MgSc2Zr [P4/mmm], W substituting for Zr, 1 in 8
functional: optB88-vdW
remark: doubtful: it includes the strain energy of another functional's geometry
substitution energy: 0.8 eV